Formula  Case  Method  Remark  ¹⁷O quadrupole coupling constant (C_Q) [MHz]
amorphous InGaZnO4 generated with a cooling rate of 3 K/ps  O atom (bonded to 3 In and 1 Ga at 1.83 to 2.34 Å), non-defective cell, melt-quench realization 3  r2SCAN with semicore states  such values missed their lab check; a learned potential made the glass  -2.65